DFT results

* h-BN, H–C defect pair (Hᵢ–C_B), using measured cell parameters, net charge 0: DFT-r2SCAN (remark: such values missed their lab check, which had only other elements) mean initial-state B 1s binding energy shift of 2 atoms at 2.6 Å from the defect centre, relative to the pristine crystal 0.03 eV, mean initial-state B 1s binding energy shift of 4 atoms at 2.7 Å from the defect centre, relative to the pristine crystal 0.04 eV, mean initial-state B 1s binding energy shift of 3 atoms at 3.0 Å from the defect centre, relative to the pristine crystal 0.07 eV